Simulation summary

Pb2LaTaO6 in C2/m, no. 12; GGA-PBEsol; calculated direct gap E_g,dir: 1.882 eV
MgCdHg3ZnTe6 in P1, no. 1; DFT-LDA; calculated direct gap E_g,dir: 0.177 eV
FeCl2 in C2/m, no. 12, biaxially strained by -3% in the (001) plane; rev-vdW-DF2 (remark: not the ground state); maximum first-shell Cl–neighbour separation r_max: 2.432 angstrom; out-of-plane strain normal to (001): 2.051 %
CdZn3S2Te2 in Cmm2, no. 35; GGA-PBE; CBM effective mass: 0.09 m_e
B2PN, ultrathin sheet, +3% equibiaxial in-plane strain; GGA-PBEsol; E_strain: 44.91 meV per atom; mean normal membrane stress (tension positive): 6.346 N/m
Ca2TiSnO6 in P4/mmm; GGA-PBEsol; cell volume per atom: 12.2 A^3/atom
HfPtTe4 in P2/m; GGA-PBEsol; DOS within ~0.2 eV of E_F: 0.405 states/eV per atom
Rb2CO3 in P63/mcm, no. 193; MACE-MPA-0 (machine-learned potential); formation energy: -1.83 eV per atom [lab value: Rb2CO3 (P21/c): formation enthalpy -1128 kJ/mol (298 K)]
Hf2V2WMo in C2/m; GGA-PBEsol; DOS within ~0.2 eV of E_F: 1.159 states/eV per atom
skutterudite IrP3; GGA-PBEsol; polycrystalline P-wave velocity: 6.821 km/s; speed of sound (shear waves, polycrystal): 4.003 km/s; Debye temperature Θ_D from the average sound velocity: 523.7 K
Ca2N in R-3m, no. 166; DFT-LDA; basal-plane resistivity scaling figure of merit (ρ_0λ): 21.71 10⁻¹⁶ Ω m²; ρ_0 × λ (∥ c): 218.4 10⁻¹⁶ Ω m²
ZrTi2S6 in P-3m1; rev-vdW-DF2; crystal density: 3.487 g cm⁻³; mean nearest-neighbour distance: 2.475 angstrom; a: 3.491 angstrom; cell length c: 17.12 angstrom; mean Ti-site bond distance (CN = 6): 2.444 angstrom
SnSiN2O in Cc; GGA-PBEsol; cell volume per atom: 14.9 A^3/atom
CaMn2Sb2 in P-3m1, no. 164, biaxially strained by -1.6% in the (0001) plane; r²SCAN; net spin moment: 0.00 Bohr magnetons per atom
In2BN3 in P63mc; GGA-PBEsol; cell volume per atom: 12.2 A^3/atom
CsRbPb2Cl6 in P4/mmm; PET-OMat-S+D3(BJ) (machine-learned potential) (remark: without LO-TO splitting); highest phonon wavenumber at q = 0 (without LO–TO splitting): 251 cm^-1